First-principles data

orthorhombic WRhPt3Ni(110) slab (space group #63), t_film = 8.1 Å; TM (remark: doubtful); E_vac − EF 4.97 eV
MgSbSe2I (space group C2/m), (100) surface, 6.6 Å film; HSE06 hybrid DFT; E_vac − E_CBM 4.40 eV
tetragonal HgTl2F2 (space group #139), neutral antisite Hg on the Tl sublattice (HgTl), vs. pure elements, 25 atoms/cell; PET-OMat-S (machine-learned potential); formation energy 1.65 eV
trigonal MgZn3Se3Te(11-20) slab (space group #156), t_film = 10.3 Å; DFT (PBEsol); ionization energy 5.40 eV